With PBEsol, we obtain for the band of the bend of SiH bonded to Ge and two Si (2 modes per cell) at the reacting site before the step Si2H6(g) → Si2H5* + H* (at two bonded surface atoms (bare Ge and bare Ge)) on otherwise hydrogen-terminated Si(110) surface (cell area 1.3 nm²) (remark: not checked against measurements; rough, from few k-points) a sum of the two in-plane components of the infrared intensity per cell of 510 km/mol. Calculations on the band of the Hf-N stretch of N bonded to two C and Hf (mixed with the rock of CH3 bonded to C; skeletal bend at N bonded to two C and Hf; the highest in wavenumber of 3 such; one mode per cell) at the reacting site after the step O-H* + Hf(NEtMe)4 → O-Hf(NEtMe)3* + HNEtMe on amorphous SiO2 with 4.1 OH per nm² (1.5 nm² cell) with rev-vdW-DF2 (remark: not checked against measurements; one small patch, and a learned potential made the glass; the product may have lower forms) yield an I_IR per cell (E ⊥ surface) of 3.1 km/mol.